Simulation summary

Task: estimate the DFT-r2SCAN result for a free-standing 2D crystal of vanadium(IV) sulfide (VS2) (under an in-plane biaxial strain of +2%).
Answer: lowest zone-center optical phonon frequency (negative if imaginary) 195.7 cm⁻¹

Q: What does DFT-PBE give for Fe5NiO8 in R-3m (+1.5% biaxial strain in the (10-10) plane, other dimensions held) (remark: not the ground state; doubtful)?
A: The average DOS within approximately ±0.4 eV of the Fermi level is 0.721 states/eV per atom, the spin polarization near the Fermi level is -93.14 %, the maximum local spin moment is 3.510 μB, the ΔE vs. the undeformed cell is 5.432 meV per atom and the average in-plane stress (σxx + σyy)/2 (tensile > 0) is 6.043 GPa.

Q: What does DFT-PBEsol give for ScInN2 in C2/m (+1% biaxial strain in the (001) plane)?
A: The calculated smallest direct gap is 2.063 eV.

Task: estimate the PBE+D3(BJ) result for BrF3 in Cmc21 (-0.5% biaxial strain in the (001) plane).
Answer: CBM effective mass 1.48 mₑ

Q: What does DFT-PBEsol give for AlGaCO in R3m (at 20 GPa) (remark: without LO-TO splitting)?
A: The top zone-centre optical mode is 783 cm⁻¹.

Q: What does PET-OMAD-S (machine-learned potential) give for AgLiTa2S6 in Cmmm (at 4.5 GPa)?
A: The cell volume per atom is 19 Å3/atom.

Experimentally, Mn3ZnC (Pm-3m) has an ordered moment of 1.6 μB (cubic, for Mn, ferromagnetic cubic phase, between 233 K and 380 K).
Q: What does DFT-PBE give for cubic antiperovskite Mn3ZnC?
A: The average DOS within approximately ±0.2 eV of the Fermi level is 0.589 states/eV per atom, the spin polarization near the Fermi level is -45.22 % and the maximum local spin moment is 2.399 μB.

Q: What does DFT-PBE give for Cr2HF in P-4m2 (remark: not the ground state)?
A: The average DOS within approximately ±0.2 eV of the Fermi level is 1.158 states/eV per atom, the mean carrier speed at the Fermi energy is 1.523 10⁵ m/s and the spin polarization near the Fermi level is 66.37 %.